With PBEsol at r2SCAN's lattice, we obtain for an interstitial H atom in 3C-GaP (trigonal C_3v center, charge q = +1) a bond length r(H–P) at the defect centre (64-site cell, one-point Brillouin-zone sampling) of 1.437 Å. With RPBE at r2SCAN's lattice, we obtain for the complex formed by Mg on the In site and an interstitial H atom in zinc-blende InP (#216) (trigonal C_3v center, charge q = 0) (remark: the cell may be too small) a bond length r(H–P) at the defect centre (64-site cell, one-point Brillouin-zone sampling) of 1.418 Å and a bond length r(Mg–H) at the defect centre (64-site cell, one-point Brillouin-zone sampling) of 2.047 Å.